rhombohedral Ge5Si9 [R3m], -0.5% biaxial strain in the (10-10) plane by PBEsol (remark: doubtful: the gap is so narrow that the bands may be inverted) -> CBM effective mass 0.27 mₑ
trigonal HgS3Zn2 [P3m1], -1% biaxial strain in the (0001) plane by LDA -> CBM effective mass 0.10 mₑ
monoclinic O6Si2Ti [C2], -1% biaxial strain in the (100) plane by r2SCAN (remark: doubtful) -> CBM effective mass 7.09 mₑ
orthorhombic CCsNO [Pnma] by PBEsol -> CBM effective mass 0.57 mₑ
HgZn5Se2Te4 [P3m1] by PBE -> CBM effective mass 0.06 mₑ
monoclinic Cl6K5Rb [C2/m], +1.5% biaxial strain in the (100) plane by PBEsol -> CBM effective mass 0.44 mₑ
GaAl4Sb5 [R3m], -0.75% biaxial strain in the (0001) plane by LDA -> CBM effective mass 0.08 mₑ
orthorhombic O6Pb2TiZr [Amm2], +2% uniaxial strain along [010], other dimensions held by PBE (remark: doubtful) -> CBM effective mass 1.17 mₑ
monoclinic AlAs5Ga4 [Cm], -1% uniaxial strain along [010] by PW91 -> CBM effective mass 0.03 mₑ
monoclinic Ge3N8Si3 [Cc] by PBEsol -> CBM effective mass 0.38 mₑ
trigonal Hf2S6Zr [P-3m1], +4.5% shear strain between [11-20] and [1-100] by PBE+D3(BJ) -> CBM effective mass 0.52 mₑ
tetragonal Cl6LiRbSr2 [P4/mmm], at 3 GPa by PBE -> CBM effective mass 0.58 mₑ
CsRbH2 [P4/mmm] by r2SCAN -> CBM effective mass 0.41 mₑ
rhombohedral Cd5Hg2S7 [R3m] by PBEsol -> CBM effective mass 0.05 mₑ
Al8P7As [R3m], -1.5% biaxial strain in the (0001) plane by PBE -> CBM effective mass 0.33 mₑ
orthorhombic O8Ti3Zr [Cmmm], -2.4% biaxial strain in the (010) plane by vdW-DF (remark: doubtful) -> CBM effective mass 0.99 mₑ